Relaxed structures from a DFT study of a C vacancy near the interface of nitrided SiO2 on the polar faces of 4H-SiC

They can include metastable forms and reference structures, such as a clean host or a free molecule. Learned potentials proposed many of the starting structures, and made any amorphous part.

A periodic cell (C82H3N13O62Si122, charge +2), relaxed in r2SCAN:
282
Lattice="11.0972 0 0 -0.4268 11.089 0 -0.4669 -0.38 26.8402" pbc="T T T"
C 7.997 0.708 0.548
C 2.036 2.066 0.72
C 3.297 7.296 0.702
C 0.219 7.958 0.697
C 10.139 2.947 0.801
C 6.354 6.522 0.761
N 5.017 1.385 0.929
C 1.226 5.066 0.869
N 8.388 8.794 0.894
N 5.418 9.573 0.872
N 2.462 10.257 0.949
N 10.555 10.978 0.905
N 7.107 3.615 0.979
N 4.205 4.292 0.979
N 9.263 5.832 1.015
Si 9.74 1.143 1.306
Si 6.693 1.909 1.349
Si 5.04 7.86 1.278
Si 2.006 8.559 1.335
Si 10.058 9.297 1.297
Si 7.116 10.015 1.251
Si 1.588 0.332 1.359
Si 3.768 2.595 1.359
Si 0.774 3.339 1.425
Si 8.789 4.143 1.431
Si 5.854 4.784 1.436
Si 2.956 5.522 1.426
Si 8.062 7.084 1.404
Si 4.152 10.765 1.359
Si -0.145 6.257 1.47
C 9.697 1.14 3.219
C 6.724 1.863 3.247
C 5.008 7.779 3.202
C 2.006 8.504 3.237
C 10.139 9.246 3.218
C 7.143 10.035 3.19
C 1.591 0.385 3.256
C 3.726 2.598 3.263
C 0.758 3.341 3.299
C 8.845 4.095 3.305
C 5.869 4.834 3.308
C 2.895 5.57 3.3
C -0.105 6.294 3.326
C 7.995 7.064 3.285
C 4.156 10.74 3.253
Si 8.852 10.493 3.843
Si 6.292 0.146 3.872
Si 3.301 0.876 3.886
Si 0.313 1.612 3.881
Si 8.421 2.36 3.885
Si 5.44 3.095 3.893
Si 2.466 3.835 3.909
Si 10.561 4.569 3.922
Si 7.571 5.335 3.918
Si 4.597 6.069 3.9
Si 1.605 6.793 3.905
Si 9.705 7.545 3.904
Si 6.714 8.304 3.855
Si 3.725 9.012 3.858
Si 0.735 9.745 3.87
C 6.294 0.143 5.783
C 3.305 0.879 5.789
C 0.315 1.615 5.783
C 8.429 2.357 5.788
C 5.447 3.097 5.791
C 2.462 3.84 5.802
C 10.565 4.578 5.813
C 7.573 5.33 5.807
C 4.595 6.068 5.797
C 1.603 6.797 5.805
C 9.706 7.543 5.801
C 6.711 8.287 5.774
C 3.727 9.01 5.776
C 0.743 9.743 5.779
C 8.854 10.484 5.762
Si 1.596 0.378 6.386
Si 9.705 1.116 6.386
Si 6.724 1.865 6.404
Si 3.742 2.606 6.4
Si 0.751 3.342 6.401
Si 8.848 4.091 6.4
Si 5.867 4.827 6.409
Si 2.891 5.568 6.405
Si -0.11 6.314 6.409
Si 7.996 7.055 6.408
Si 5.011 7.788 6.404
Si 2.024 8.52 6.408
Si 10.136 9.262 6.406
Si 7.146 10.003 6.395
Si 4.159 10.736 6.396
C 1.599 0.373 8.281
C 9.706 1.11 8.279
C 6.725 1.869 8.306
C 3.747 2.61 8.293
C 0.751 3.343 8.299
C 8.845 4.097 8.287
C 5.863 4.824 8.311
C 2.892 5.568 8.3
C -0.11 6.321 8.308
C 8.002 7.05 8.314
C 5.011 7.781 8.312
C 2.028 8.521 8.325
C 10.143 9.262 8.324
C 7.147 9.998 8.303
C 4.16 10.735 8.307
Si -0.102 -0.099 8.924
Si 8.002 0.634 8.923
Si 5.017 1.377 8.921
Si 2.05 2.086 8.877
Si 10.107 2.843 8.861
Si 7.148 3.598 8.926
Si 4.16 4.333 8.936
Si 1.18 5.099 8.886
Si 9.287 5.812 8.928
Si 6.294 6.546 8.926
Si 3.305 7.286 8.934
Si 8.43 8.775 8.932
Si 5.44 9.501 8.927
Si 2.451 10.248 8.925
Si 0.326 8.033 8.957
C 10.097 2.839 10.723
C -0.096 -0.093 10.849
C 8 0.636 10.834
C 5.013 1.383 10.827
C 2.057 2.074 10.755
C 7.153 3.603 10.834
C 1.18 5.106 10.766
C 9.3 5.811 10.85
C 6.304 6.538 10.829
C 8.436 8.779 10.841
C 5.43 9.487 10.839
C 4.156 4.335 10.864
C 3.306 7.271 10.869
C 0.336 8.036 10.937
C 2.452 10.26 10.855
Si 0.739 3.332 11.147
Si 9.714 1.147 11.428
Si 6.716 1.879 11.438
Si 3.72 2.603 11.45
Si 8.876 4.069 11.43
Si 8.008 7.048 11.434
Si 7.133 10.002 11.443
Si 4.171 10.752 11.429
Si 1.599 0.401 11.473
Si 5.878 4.823 11.47
Si 2.853 5.544 11.473
Si -0.091 6.278 11.487
Si 5.026 7.741 11.452
Si 2.075 8.544 11.488
Si 10.131 9.289 11.472
C 0.733 3.312 12.882
C 9.72 1.164 13.343
C 6.679 1.877 13.315
C 7.992 7.052 13.309
C 7.1 10.002 13.341
C 4.132 10.712 13.331
C 3.697 2.596 13.375
C 8.891 4.044 13.367
C 5.901 4.826 13.393
C 2.842 5.492 13.441
C 4.963 7.7 13.368
C 10.098 9.3 13.398
C 1.601 0.416 13.513
C -0.133 6.248 13.464
Si 3.658 8.965 13.736
Si 0.329 1.835 13.909
Si 8.39 2.349 13.941
Si 2.217 3.665 13.898
Si -0.409 4.325 13.91
Si 7.645 5.324 13.932
Si 6.253 0.155 13.959
Si 3.353 0.878 14.024
Si 5.431 3.124 14.007
Si 9.65 7.571 13.991
Si 6.685 8.264 13.971
Si 8.768 10.563 13.957
Si 4.575 5.958 14.073
Si 0.545 9.902 14.168
Si 1.473 6.296 14.299
C 0.73 3.288 15.217
O 3.241 8.759 15.286
H 6.663 8.249 15.452
O 3.646 0.943 15.641
O 8.389 2.18 15.576
O 7.897 5.431 15.551
O 8.548 10.728 15.592
N 6.295 0.403 15.699
O 4.548 5.686 15.707
N 9.464 7.736 15.694
N 5.37 3.105 15.762
N 0.686 9.338 15.79
N 1.574 6.651 15.958
Si 7.916 0.748 16.222
Si 5.059 1.465 16.319
H 0.716 3.262 16.306
Si 2.055 8.329 16.285
Si 8.909 6.291 16.468
Si 10.407 8.729 16.736
Si 5.005 4.496 16.76
O 10.269 5.401 16.764
Si 0.514 6.174 17.29
O 6.106 5.177 17.739
O 0.029 7.665 17.733
O 7.909 0.862 17.791
O 3.892 3.926 17.828
O 8.168 6.799 17.77
O 2.637 8.421 17.752
O 9.768 9.696 17.835
O 4.901 1.523 17.924
Si 6.833 6.361 18.573
O 1.105 5.593 18.676
O 5.909 7.681 18.71
O 0.23 0.672 18.847
Si 3.974 2.589 18.77
O 2.491 1.978 18.932
Si 7.599 0.381 19.304
Si 2.451 8.854 19.312
O 2.009 10.403 19.251
O 5.991 10.354 19.32
Si 9.992 10.472 19.251
Si 1.698 0.732 19.549
Si 5.505 8.856 19.762
O 8.539 10.795 19.792
O 7.418 5.83 19.966
O 1.423 7.823 20.031
O 3.909 8.806 19.976
O 7.412 1.738 20.143
O 10.12 6.236 20.137
Si 0.659 6.371 20.088
O 4.594 2.807 20.228
O -0.378 9.801 20.565
Si 8.787 5.527 20.786
O 8.913 3.901 20.865
O 1.456 0.827 21.155
O 6.193 8.467 21.157
Si 7.904 2.719 21.354
O 1.188 5.673 21.436
Si 5.109 2.628 21.755
Si 0.215 10.668 21.841
O 6.528 3.403 21.89
O 5.431 1.088 22.163
O 8.573 6.142 22.247
O 7.586 10.433 22.161
O 8.633 1.847 22.506
Si 6.593 9.219 22.521
O 10.52 0.071 22.75
O 3.965 3.141 22.755
O 1.253 9.897 22.814
Si 8.963 0.337 23.003
Si 1.293 5.797 23.045
O 5.3 9.823 23.266
Si 5.271 0.253 23.545
Si 7.724 6.62 23.518
O 2.357 6.936 23.461
O 7.33 8.171 23.457
O 1.821 4.385 23.588
O 6.396 5.707 23.675
O -0.106 6.154 23.752
O 3.706 0.241 23.865
Si 3.182 3.671 24.057
Si 2.035 10.363 24.169
O 8.622 0.016 24.569
O 4.601 7.325 24.718
O 6.137 0.881 24.784
O 4.201 4.685 24.797
Si 5.3 5.864 24.842
O 8.628 6.553 24.835
Si 3.005 7.538 24.805
O 2.588 9.073 24.945
O 1.498 0.133 25.133
O 2.658 2.532 25.079
Si 10.119 6.065 25.113
O -0.048 2.17 25.209
O 8.274 2.374 25.352
Si 7.603 0.874 25.511
O 9.982 4.48 25.468
Si 1.426 1.657 25.682
Si 9.739 2.92 25.82
O 2.529 6.712 26.129
O -0.282 7.155 26.132
O 6.144 5.859 26.215
H 0.802 4.693 26.619

A periodic cell (C82H3N13O62Si122, charge +3, net moment 1 μB), relaxed in r2SCAN:
282
Lattice="11.0972 0 0 -0.4268 11.089 0 -0.4669 -0.38 26.8402" pbc="T T T"
C 7.995 0.713 0.542
C 2.032 2.069 0.717
C 6.334 6.519 0.75
C 3.281 7.271 0.664
C 0.236 7.936 0.67
C 10.134 2.95 0.796
N 5.015 1.388 0.926
C 1.219 5.058 0.863
N 8.396 8.796 0.895
N 5.417 9.582 0.869
N 2.465 10.268 0.946
N 10.555 10.981 0.904
N 7.102 3.619 0.974
N 4.198 4.287 0.975
N 9.254 5.836 1.012
Si 7.12 10.028 1.246
Si 9.732 1.151 1.301
Si 6.692 1.912 1.346
Si 5.044 7.888 1.29
Si 2.01 8.596 1.344
Si 10.059 9.314 1.3
Si 1.586 0.345 1.359
Si 3.763 2.592 1.359
Si 0.768 3.333 1.425
Si 8.783 4.141 1.43
Si 5.844 4.776 1.439
Si 2.947 5.498 1.429
Si 8.064 7.092 1.409
Si 4.155 10.78 1.362
Si -0.15 6.242 1.47
C 9.698 1.139 3.212
C 6.724 1.864 3.242
C 5 7.779 3.194
C 2.012 8.5 3.224
C 10.145 9.24 3.212
C 7.143 10.035 3.183
C 1.592 0.385 3.253
C 3.724 2.598 3.26
C 0.755 3.34 3.296
C 8.843 4.095 3.301
C 5.865 4.834 3.304
C 2.892 5.568 3.295
C -0.108 6.293 3.319
C 7.987 7.063 3.283
C 4.157 10.743 3.252
Si 8.849 10.498 3.843
Si 6.292 0.152 3.876
Si 3.301 0.88 3.891
Si 0.311 1.614 3.884
Si 8.419 2.361 3.887
Si 5.437 3.094 3.897
Si 2.463 3.831 3.913
Si 10.558 4.565 3.925
Si 7.566 5.331 3.921
Si 4.592 6.065 3.902
Si 1.602 6.788 3.906
Si 9.704 7.542 3.907
Si 6.715 8.309 3.86
Si 3.728 9.023 3.869
Si 0.735 9.754 3.875
C 6.294 0.143 5.78
C 3.305 0.879 5.788
C 0.315 1.613 5.779
C 8.429 2.356 5.784
C 5.446 3.097 5.788
C 2.461 3.839 5.799
C 10.564 4.577 5.809
C 7.571 5.328 5.804
C 4.593 6.068 5.792
C 1.602 6.797 5.8
C 9.703 7.541 5.796
C 6.708 8.286 5.77
C 3.726 9.01 5.774
C 0.744 9.739 5.775
C 8.855 10.482 5.756
Si 1.598 0.378 6.391
Si 9.706 1.115 6.389
Si 6.724 1.865 6.408
Si 3.743 2.606 6.405
Si 0.751 3.341 6.405
Si 8.848 4.089 6.404
Si 5.866 4.825 6.414
Si 2.89 5.566 6.409
Si -0.111 6.311 6.413
Si 7.994 7.051 6.412
Si 5.009 7.786 6.41
Si 2.024 8.517 6.415
Si 10.135 9.258 6.411
Si 7.145 10.002 6.399
Si 4.16 10.737 6.403
C 1.599 0.371 8.279
C 9.706 1.107 8.276
C 6.725 1.868 8.304
C 3.747 2.609 8.291
C 0.751 3.342 8.296
C 8.845 4.096 8.284
C 5.862 4.823 8.308
C 2.891 5.567 8.298
C -0.111 6.321 8.306
C 8.001 7.048 8.311
C 5.01 7.78 8.309
C 2.028 8.519 8.324
C 10.144 9.26 8.321
C 7.148 9.997 8.299
C 4.16 10.735 8.306
Si -0.102 -0.1 8.928
Si 8.002 0.633 8.926
Si 5.017 1.376 8.924
Si 2.05 2.085 8.88
Si 10.107 2.842 8.863
Si 7.148 3.597 8.929
Si 4.16 4.332 8.94
Si 1.18 5.097 8.889
Si 9.287 5.811 8.931
Si 6.294 6.545 8.929
Si 3.305 7.284 8.94
Si 8.43 8.773 8.935
Si 5.44 9.499 8.93
Si 2.451 10.247 8.931
Si 0.328 8.032 8.964
C 10.097 2.837 10.721
C -0.096 -0.095 10.848
C 8 0.634 10.832
C 5.013 1.383 10.825
C 2.056 2.072 10.755
C 7.153 3.602 10.833
C 1.18 5.104 10.765
C 9.3 5.81 10.848
C 6.305 6.536 10.827
C 8.437 8.778 10.839
C 5.431 9.486 10.837
C 4.156 4.334 10.863
C 3.307 7.269 10.866
C 0.339 8.035 10.937
C 2.452 10.259 10.853
Si 0.739 3.331 11.149
Si 9.714 1.146 11.43
Si 6.716 1.878 11.44
Si 8.877 4.068 11.433
Si 8.008 7.046 11.436
Si 7.133 10 11.445
Si 4.171 10.752 11.431
Si 1.599 0.399 11.476
Si 3.72 2.602 11.453
Si 5.878 4.821 11.473
Si 2.854 5.542 11.476
Si -0.091 6.277 11.491
Si 5.027 7.738 11.454
Si 2.08 8.544 11.501
Si 10.132 9.287 11.475
C 0.733 3.311 12.883
C 9.719 1.163 13.342
C 6.679 1.876 13.315
C 7.992 7.051 13.308
C 7.099 10.001 13.339
C 4.132 10.711 13.329
C 3.697 2.594 13.374
C 8.891 4.043 13.366
C 5.901 4.824 13.392
C 2.843 5.49 13.44
C 4.964 7.699 13.367
C 10.096 9.299 13.398
C 1.601 0.414 13.513
C -0.133 6.247 13.463
Si 3.656 8.963 13.728
Si 0.329 1.835 13.91
Si 8.39 2.349 13.942
Si 2.217 3.663 13.899
Si -0.409 4.324 13.911
Si 7.644 5.323 13.932
Si 6.253 0.154 13.961
Si 3.353 0.877 14.026
Si 5.431 3.123 14.009
Si 9.649 7.569 13.994
Si 6.685 8.263 13.972
Si 8.765 10.563 13.959
Si 4.575 5.957 14.075
Si 0.531 9.911 14.179
Si 1.473 6.291 14.299
C 0.731 3.287 15.217
O 3.226 8.76 15.274
H 6.662 8.249 15.452
O 3.647 0.942 15.642
O 8.39 2.179 15.576
O 7.893 5.428 15.551
O 8.549 10.728 15.592
N 6.296 0.402 15.7
O 4.551 5.686 15.708
N 9.46 7.732 15.696
N 5.37 3.104 15.763
N 0.678 9.338 15.794
N 1.572 6.651 15.956
Si 7.917 0.748 16.224
Si 5.06 1.465 16.321
H 0.717 3.259 16.306
Si 2.05 8.329 16.283
Si 8.908 6.284 16.468
Si 10.4 8.725 16.74
Si 5.006 4.497 16.763
O 10.271 5.395 16.757
Si 0.513 6.169 17.285
O 6.106 5.175 17.745
O 0.028 7.66 17.733
O 2.639 8.422 17.747
O 7.913 0.862 17.793
O 3.89 3.927 17.828
O 8.176 6.787 17.777
O 9.759 9.69 17.84
O 4.901 1.523 17.926
Si 6.835 6.36 18.577
O 1.103 5.588 18.671
O 5.916 7.683 18.709
O 0.231 0.666 18.848
Si 3.973 2.59 18.769
O 2.491 1.978 18.937
Si 7.601 0.382 19.305
Si 2.455 8.852 19.307
O 2.011 10.401 19.253
O 5.993 10.356 19.324
Si 9.989 10.469 19.251
Si 1.699 0.729 19.547
Si 5.507 8.856 19.758
O 8.541 10.8 19.801
O 7.417 5.839 19.978
O 1.429 7.819 20.03
O 3.912 8.803 19.974
O 7.411 1.74 20.148
O 10.124 6.239 20.143
Si 0.663 6.371 20.078
O 4.594 2.812 20.229
O -0.38 9.793 20.566
Si 8.79 5.532 20.786
O 8.915 3.906 20.87
O 1.457 0.82 21.157
O 6.191 8.468 21.159
Si 7.908 2.721 21.353
O 1.195 5.666 21.426
Si 5.113 2.627 21.75
Si 0.213 10.661 21.834
O 6.532 3.398 21.9
O 5.42 1.083 22.16
O 7.577 10.443 22.168
O 8.588 6.143 22.257
O 8.642 1.852 22.508
Si 6.588 9.223 22.517
O 10.523 0.062 22.753
O 3.977 3.143 22.762
O 1.25 9.891 22.817
Si 8.967 0.341 22.998
Si 1.307 5.792 23.026
O 5.293 9.818 23.273
Si 5.267 0.251 23.541
Si 7.736 6.635 23.515
O 2.371 6.932 23.45
O 7.326 8.18 23.461
O 1.83 4.389 23.595
O 6.414 5.713 23.689
O -0.082 6.164 23.753
O 3.705 0.235 23.882
Si 3.191 3.669 24.057
Si 2.025 10.366 24.166
O 8.631 0.027 24.571
O 4.6 7.325 24.744
O 6.134 0.884 24.781
O 4.203 4.691 24.807
Si 5.306 5.862 24.837
O 8.647 6.583 24.839
Si 3.009 7.553 24.781
O 2.564 9.07 24.958
O 1.492 0.135 25.137
O 2.662 2.536 25.086
Si 10.128 6.063 25.092
O -0.047 2.182 25.207
O 8.267 2.387 25.351
Si 7.601 0.882 25.497
O 9.982 4.49 25.471
Si 1.425 1.662 25.675
Si 9.735 2.924 25.812
O 2.534 6.708 26.131
O -0.257 7.176 26.126
O 6.143 5.876 26.224
H 0.796 4.676 26.613

A periodic cell (C82H3N13O62Si122, charge +3, net moment 1 μB), relaxed in r2SCAN:
282
Lattice="11.0972 0 0 -0.4268 11.089 0 -0.4669 -0.38 26.8402" pbc="T T T"
C 7.993 0.705 0.538
C 2.031 2.062 0.71
C 6.337 6.513 0.744
C 3.284 7.269 0.665
C 0.234 7.934 0.669
C 10.135 2.945 0.79
N 5.018 1.379 0.919
C 1.222 5.052 0.854
N 8.397 8.789 0.888
N 5.42 9.572 0.863
N 2.467 10.259 0.939
N 10.557 10.973 0.897
N 7.104 3.61 0.969
N 4.201 4.28 0.966
N 9.258 5.828 1.004
Si 7.121 10.018 1.241
Si 9.735 1.143 1.294
Si 6.693 1.904 1.344
Si 5.045 7.876 1.283
Si 2.011 8.584 1.338
Si 10.061 9.305 1.293
Si 1.589 0.335 1.352
Si 3.766 2.584 1.351
Si 0.77 3.327 1.418
Si 8.785 4.134 1.426
Si 5.848 4.769 1.431
Si 2.95 5.494 1.421
Si 8.066 7.083 1.401
Si 4.158 10.77 1.356
Si -0.147 6.236 1.462
C 1.599 0.375 3.246
C 9.704 1.13 3.205
C 6.729 1.854 3.238
C 5.007 7.769 3.187
C 2.019 8.491 3.219
C 10.151 9.231 3.205
C 7.149 10.025 3.178
C 4.164 10.733 3.245
C 3.73 2.587 3.252
C 0.762 3.331 3.287
C 8.849 4.086 3.295
C 5.871 4.824 3.297
C 2.899 5.558 3.288
C -0.101 6.283 3.312
C 7.993 7.053 3.274
Si 8.856 10.488 3.837
Si 6.298 0.141 3.872
Si 3.308 0.869 3.886
Si 0.317 1.604 3.877
Si 8.425 2.352 3.881
Si 5.443 3.084 3.892
Si 2.471 3.821 3.904
Si 10.565 4.555 3.917
Si 7.572 5.322 3.914
Si 4.6 6.057 3.896
Si 1.61 6.778 3.899
Si 9.71 7.532 3.899
Si 6.722 8.299 3.854
Si 3.736 9.014 3.863
Si 0.741 9.744 3.869
C 8.866 10.468 5.749
C 6.305 0.13 5.776
C 3.318 0.865 5.784
C 0.326 1.599 5.771
C 8.438 2.344 5.777
C 5.456 3.084 5.783
C 2.474 3.825 5.789
C 10.575 4.563 5.799
C 7.58 5.317 5.796
C 4.606 6.058 5.786
C 1.615 6.785 5.79
C 9.714 7.528 5.786
C 6.721 8.275 5.762
C 3.741 8.999 5.767
C 0.756 9.726 5.767
Si 1.611 0.364 6.385
Si 9.717 1.101 6.381
Si 6.734 1.852 6.404
Si 3.753 2.592 6.402
Si 0.765 3.326 6.396
Si 8.859 4.078 6.394
Si 5.877 4.813 6.408
Si 2.904 5.553 6.4
Si -0.097 6.296 6.402
Si 8.007 7.039 6.405
Si 5.025 7.776 6.407
Si 2.041 8.505 6.409
Si 10.148 9.243 6.406
Si 7.157 9.988 6.394
Si 4.173 10.722 6.404
C 1.615 0.354 8.269
C 9.718 1.093 8.267
C 6.737 1.853 8.3
C 3.758 2.592 8.289
C 0.769 3.326 8.284
C 8.856 4.085 8.272
C 5.876 4.808 8.303
C 2.91 5.551 8.283
C -0.093 6.304 8.288
C 8.017 7.035 8.302
C 5.034 7.77 8.305
C 2.054 8.506 8.309
C 10.162 9.24 8.313
C 7.164 9.982 8.294
C 4.178 10.719 8.311
Si 10.123 2.833 8.841
Si -0.084 -0.118 8.915
Si 8.012 0.615 8.918
Si 5.029 1.361 8.924
Si 2.062 2.063 8.882
Si 7.161 3.582 8.921
Si 4.172 4.315 8.934
Si 1.199 5.084 8.873
Si 9.306 5.8 8.919
Si 6.312 6.529 8.922
Si 3.33 7.266 8.93
Si 8.446 8.759 8.932
Si 5.463 9.488 8.941
Si 2.465 10.232 8.937
Si 0.362 8.011 8.952
C 10.113 2.834 10.691
C 1.203 5.09 10.744
C -0.086 -0.117 10.822
C 8.008 0.619 10.829
C 5.024 1.369 10.83
C 2.063 2.044 10.76
C 7.167 3.584 10.829
C 9.323 5.801 10.835
C 6.33 6.513 10.818
C 3.349 7.246 10.834
C 8.46 8.762 10.836
C 4.168 4.312 10.861
C 0.399 8.005 10.897
C 5.462 9.477 10.868
C 2.467 10.246 10.857
Si 0.756 3.322 11.129
Si 9.729 1.141 11.377
Si 6.723 1.862 11.431
Si 8.895 4.062 11.409
Si 8.027 7.031 11.429
Si 10.193 9.24 11.438
Si 4.178 10.742 11.445
Si 1.588 0.363 11.503
Si 3.722 2.583 11.453
Si 5.888 4.803 11.465
Si 2.873 5.536 11.459
Si -0.061 6.27 11.47
Si 5.056 7.713 11.45
Si 2.149 8.516 11.527
Si 7.174 9.99 11.476
C 0.736 3.332 12.859
C 9.719 1.183 13.259
C 6.677 1.859 13.329
C 8.895 4.035 13.346
C 8.001 7.032 13.301
C 10.146 9.233 13.281
C 3.686 2.568 13.388
C 5.9 4.801 13.394
C 2.849 5.49 13.433
C -0.122 6.242 13.445
C 4.992 7.687 13.359
C 4.12 10.696 13.355
C 7.146 10.013 13.465
C 1.522 0.406 13.559
Si 3.604 8.905 13.644
Si 8.408 2.326 13.849
Si 0.324 1.864 13.878
Si 2.212 3.668 13.884
Si -0.404 4.341 13.884
Si 7.647 5.311 13.918
Si 8.914 10.533 13.858
Si 6.238 0.145 13.973
Si 3.277 0.837 14.014
Si 5.416 3.107 14.003
Si 9.668 7.573 13.958
Si 6.698 8.23 13.996
Si 4.58 5.957 14.059
Si 1.47 6.272 14.306
Si 0.149 10.141 14.503
C 0.713 3.31 15.193
O 3.179 8.672 15.194
O 9.779 10.665 15.305
O 8.463 2.141 15.531
O 7.885 5.399 15.542
H 6.658 8.17 15.476
N 6.178 0.451 15.748
O 3.501 0.935 15.656
O 4.544 5.674 15.699
N 9.457 7.731 15.668
N 5.367 3.079 15.798
N 0.702 9.31 15.897
N 1.548 6.613 15.966
Si 4.859 1.482 16.339
H 0.692 3.284 16.281
Si 2.044 8.293 16.263
Si 7.494 1.252 16.39
Si 8.901 6.289 16.439
Si 10.372 8.744 16.746
Si 4.976 4.515 16.776
O 10.24 5.378 16.758
Si 0.475 6.167 17.289
O 8.148 6.79 17.741
O -0.037 7.64 17.75
O 2.662 8.382 17.727
O 3.849 3.939 17.826
O 6.08 5.174 17.762
O 7.814 1.081 17.885
O 4.794 1.524 17.945
O 9.635 9.636 17.868
Si 6.826 6.377 18.564
O 1.078 5.584 18.674
O 5.912 7.707 18.694
O 0.222 0.618 18.791
Si 3.904 2.625 18.802
O 2.431 2.006 18.965
O 2.011 10.398 19.217
Si 9.95 10.457 19.229
Si 2.453 8.845 19.272
O 5.986 10.384 19.313
Si 7.549 0.443 19.39
Si 1.67 0.707 19.522
Si 5.498 8.872 19.747
O 8.957 -0.177 19.776
O 7.407 5.862 19.966
O 1.424 7.828 20.015
O 3.906 8.823 19.96
O 10.109 6.252 20.15
Si 0.649 6.382 20.071
O 7.332 1.777 20.241
O 4.574 2.849 20.235
O -0.439 9.785 20.557
Si 8.771 5.565 20.793
O 8.872 3.937 20.909
O 1.418 0.797 21.127
O 6.193 8.495 21.143
Si 7.865 2.772 21.425
O 1.181 5.682 21.424
Si 5.073 2.657 21.769
Si 0.172 10.652 21.821
O 6.482 3.443 21.958
O 7.547 10.485 22.143
O 5.386 1.115 22.171
O 8.563 6.194 22.253
Si 6.574 9.252 22.507
O 8.614 1.887 22.554
O 10.491 0.081 22.737
O 3.911 3.162 22.748
O 1.21 9.89 22.809
Si 8.941 0.362 23.003
Si 1.279 5.808 23.027
O 5.27 9.837 23.25
O 2.353 6.938 23.449
Si 5.238 0.264 23.544
Si 7.718 6.674 23.52
O 7.322 8.223 23.459
O 1.787 4.406 23.614
O 6.393 5.755 23.677
O -0.115 6.183 23.74
O 3.675 0.234 23.87
Si 3.153 3.689 24.061
Si 1.994 10.365 24.156
O 8.603 0.018 24.565
O 4.582 7.343 24.743
O 6.114 0.883 24.784
O 4.187 4.706 24.788
Si 5.288 5.88 24.831
O 8.627 6.6 24.842
Si 2.988 7.557 24.783
O 2.536 9.073 24.95
O 1.467 0.139 25.126
O 2.647 2.544 25.084
Si 10.107 6.071 25.09
O -0.058 2.188 25.2
O 8.257 2.379 25.353
Si 7.584 0.877 25.502
O 9.96 4.493 25.454
Si 1.412 1.663 25.673
Si 9.724 2.926 25.808
O 2.524 6.709 26.127
O -0.265 7.171 26.121
O 6.131 5.872 26.212
H 0.797 4.673 26.602
